Calculated properties

FeMg3S8 (R-3) | GW (G₀W₀@PBE) | calculated minimum direct band gap: 1.395 eV
zinc-blende cadmium sulfide (F-43m, cubic) | PBE0 | calculated minimum direct band gap: 2.719 eV; vs expt.: band gap 2.5 eV (β, zincblende)